Simulation summary

Task: estimate the DFT (r2SCAN) result for LiNd6O4(BO3)3F2 (space group C2/c).
Answer: E_f -3.5 eV/atom

Q: What does r²SCAN+rVV10 give for monoclinic PbNd₂Si₂Se₈ (space group Cc)?
A: The bulk modulus B_0 is 42 GPa.

Q: What does DFT (r2SCAN) give for the (211) surface plane of tetragonal CuAlGeTe₄ (space group I4̄)?
A: The surface energy σ is 0.4 J/m².

Task: estimate the PBEsol+U, on the structure from r²SCAN, of the electrons alone, at long wavelengths result for tetragonal Ca₂CuFeO₃Se (space group P4/nmm).
Answer: birefringence magnitude 0.181 and refractive index 2.659

Q: What does r²SCAN+rVV10 give for hexagonal Ba₂Mg₂CuP₃ (space group P6₃/mmc)?
A: The volume is 24 Å3/atom.

Q: What does Boltzmann equation in the hybrid HSE06, with Hg's mass set to 24.3 give for Mg4HgS5 (space group R3m) (temperature: 300, mass of: Hg, mass: 24.3)?
A: The off-diagonal share of the phonon thermal conductivity at room temperature in an HSE06 BTE calculation with the mass of one atomic species changed is 1.84 %, the four-phonon scattering fraction for heat-carrying phonons at room temperature (BTE, HSE06, one element's mass changed) is 22.5 %, the Λ_50% of κ_L accumulation (300 K, BTE, HSE06, one element's mass changed) is 43.7 nm, the a-axis lattice thermal conductivity at room temperature (BTE, HSE06, atomic mass of one element modified) is 15.67 W/(m·K), the lattice thermal conductivity along the b axis at room temperature from the Boltzmann transport equation in HSE06 with the atomic mass of one element changed is 15.67 W/(m·K) and the lattice thermal conductivity along the c axis at room temperature (BTE, HSE06) with the atomic mass of one element altered is 9.35 W/(m·K).

Q: What does DFT (r2SCAN) give for monoclinic CoTi₄Se₈ (space group C2/m) (remark: the magnetic order is undecided)?
A: The magnetic moment is 0.1 μB per atom.

Q: What does the Boltzmann equation for a metal (r²SCAN, scaled by Ziman's formula, with PBEsol's spin-orbit correction) give for AgSn2Se3 (space group Immm)?
A: The phonon-limited resistivity at 77 K from the Ziman formula (r2SCAN, including any spin-orbit correction) is 14.63 uOhm cm.

Q: What does hybrid DFT (HSE06) give for M'-YTaO₄ (space group P2/c) (remark: without LO-TO splitting)?
A: The ω_max(Γ) is 827 cm^-1.
Measurements on it find a highest zone-centre phonon of 818 cm⁻¹ (M' (modified monoclinic), powder, Raman-active modes only, Raman spectroscopy).

Task: estimate the r²SCAN, from the Fermi surface result for orthorhombic Ba₃Ga₃Si (space group Imm2).
Answer: direction-averaged plasma frequency 1.57 eV

Q: What does DFT (r2SCAN) give for La2PtZn (space group P21/m)?
A: The crystallographic density D_x is 8.49 g cm⁻³, the E_hull (compound itself excluded from the hull) is 23 meV/atom, the cohesive energy (E_coh) is 4.54 eV/atom and the DOS(E_F) is 0.71 per eV per atom.

Q: What does AMSET without the carriers' screening of phonons (r²SCAN's bands fitted to HSE06's, with spin-orbit coupling) give for hexagonal InAlO₃ (space group P6₃/mmc)?
A: The POP share of the total electron scattering rate at 900 K (pure crystal) is 99 %, the AMSET n-type PF_best/PF_worst at 900 K and the optimal doping for the best axis is 1.0, the (S²σ)_max along the best-performing axis (n-type, T = 900 K, AMSET) is 2.8 μW/(cm K²), the electrical conductivity at an electron concentration of 10¹⁹ cm⁻³ and 900 K (AMSET) is 25 S/cm and the electron mobility at n = 10¹⁹ cm⁻³ and 900 K (AMSET) is 16 cm² V⁻¹ s⁻¹.

Q: What does DFT (r2SCAN) give for the (001) surface plane of orthorhombic MnCoB (space group Fmmm)?
A: The surface energy σ is 2.7 J/m².

Task: estimate the r²SCAN+rVV10 result for tetragonal Ho₅Pt₂Bi (space group I4/mcm).
Answer: E_p,mid/E_p,max of the three principal plasma energies 0.92, solar absorption efficiency of a flat surface 47 %, visible light transmittance of a film 10 nm thick 37 %, quasi-static Q_LSPR (−ε_1/ε_2) at 633 nm 0.19, optical reflectance for 633 nm light 53 % and variation of reflectance R with polarisation at 633 nm 9 points

Q: What does r²SCAN+U give for monoclinic Mn₃Cr₃O₈ (space group C2/m)?
A: The shear modulus is 61 GPa and the Young's modulus E is 164 GPa.

Q: What does DFT (r2SCAN) give for lakargiite (CaZrO₃)?
A: The m*_DOS,e is 0.95 m_0, the valence-band DOS effective mass is 3.88 m_0, the smallest splitting between the lowest and next conduction bands near the conduction band minimum is 0.08 eV, the smallest principal value of the conduction-band effective mass tensor is 0.82 m_0, the m*_e along the heaviest axis is 1.28 m_0 and the energy separation between the CBM and the opposite-spin conduction band edge is 0.00 eV.